First-principles data

K$_{2}$ScIO$_{6}$ [Fm$\bar{3}$m]; r2SCAN; formation energy -1.83 eV per atom
CrFeAl [P3m1], double counting: fixed, kelvin: 600; PBEsol+DMFT at 600 K with a fixed double counting; magnetic ions' share of the states at the poorer edge of the gap by DMFT, taken as 0 if there is no gap or a wide band sets it 0.00 %
α-NaAlO$_{2}$; r2SCAN+U; magnetic moment 0.00 μB per atom
Li$_{2}$GeIrO$_{6}$ [R3]; r2SCAN; density 6.71 g/cm³; energy above competing phases 94 meV/atom; cohesive energy 4.59 eV/atom
CrHfN [P4/nmm], double counting: following, bands: pbesol, kelvin: 600; PBEsol+DMFT at 600 K; magnetic ions' share of the states at the poorer edge of the gap by DMFT, taken as 0 if there is no gap or a wide band sets it 0.00 %
La$_{2}$MnIrN$_{4}$ [C2/c]; r2SCAN (remark: the magnetic order is undecided); magnetic moment 0.24 μB per atom
HfFe$_{2}$Si$_{2}$ [Pbcm]; r2SCAN; largest atomic moment 2.11 μB; magnetisation 0.00 T; size of the spin polarisation at Fermi level 0.00 %; lead of parallel spins over the best other order -57 meV per magnetic atom
TaOI$_{2}$Br [Cm], (2 0 1) surface; r2SCAN+rVV10; surface energy 0.16 J/m²
VMnSb [P4/nmm]; r2SCAN+rVV10; density 7.22 g/cm³; energy above competing phases 76 meV/atom; cohesive energy 3.91 eV/atom; states at Fermi level 0.68 per eV per atom
V$_{2}$B$_{2}$O$_{5}$ [P$\bar{1}$]; r2SCAN+U; calculated least direct gap 2.69 eV
Co$_{3}$Sn$_{3}$As$_{4}$ [Fm$\bar{3}$m]; r2SCAN+rVV10; formation energy 0.11 eV per atom
Tl$_{2}$RaGeTe$_{4}$ [P2$_{1}$/c]; r2SCAN; magnetic moment 0.00 μB per atom